Simulation summary

Task: estimate the HSE06 ΔSCF on r2SCAN geometries result for an O atom (neighbours In at 2.05 Å (which has 5 O), In at 2.08 Å (5 O), In at 2.13 Å (6 O); 2.53 Å from the defect) at an O vacancy with one H 2.7 Å away (charge -1; as H on metal; the missing O was bonded to 1 Ga and 2 Zn; the metals nearest to the vacant site are Ga at 1.4 Å, Zn at 1.8 Å, Ga at 2.9 Å, Zn at 3.4 Å and Ga at 3.7 Å) in a-InGaZnO4 (low density, 5.53 g/cc) (remark: not checked against measurements; a learned potential made the glass; metals trap two of the electrons, and in HSE06 such forms are almost never as stable as charge +1; without the cell's charged background, about 0.2 eV higher per unit of positive charge).
Answer: O 1s core-level binding energy shift relative to the O average in the defect-free film -0.49 eV

Task: estimate the r2SCAN ΔSCF on r2SCAN+rVV10 geometries result for an O atom (in O2; bonded to O, and to As of the surface) of reacted O3 (split into O2 (on As and Ga) and O (on As and Ga)) on clean (110)-oriented In0.5Ga0.5As surface (0.69 nm⁻² coverage) (remark: not checked against measurements; the alloy is an ordered stand-in; other products may be lower; less sure, as electrons probably drifted into a level that the hole pulls down).
Answer: O 1s binding energy shift relative to O bonded to O in gas-phase O3 -5.20 eV and final-state part of ΔBE(O 1s) vs. O bonded to O in O3(g) -3.80 eV

Q: What does HSE06 ΔSCF give for an O atom (bonded to 1 H at 0.98 Å and 2 Al at 1.77 to 1.81 Å; bonded to the added H; 4.9 Å into the amorphous Al2O3 from the interface at the Ga face (0001) of Al0.25Ga0.75N) at interstitial H (charge +1; 4.9 Å into the amorphous Al2O3 from the interface at the N face (000-1) of Al0.25Ga0.75N) in a stack of Al0.25Ga0.75N(0001) with an overlayer of Al2O3 (remark: atoms' shifts narrowly missed their lab check; one small model of the interface; the glass has partly ordered)?
A: The ΔBE (O 1s, same atom, with defect minus without) is 3.16 eV.

Q: What does r2SCAN ΔSCF on HSE06 geometries give for an O atom (bonded to 3 Si at 1.83 to 1.85 Å; 4.0 Å from the defect's centre; 1.3 Å into the 4H-SiC from the interface) at interstitial C (charge +2; 1.6 Å into the amorphous SiO2 from the interface) in a stack of SiO2 film on (1-100)-oriented 4H-SiC (remark: atoms' shifts narrowly missed their lab check; one small model of the interface; includes a wider rearrangement of the stack; atoms move off their sites)?
A: The ΔBE (O 1s, same atom, with defect minus without) is 2.50 eV.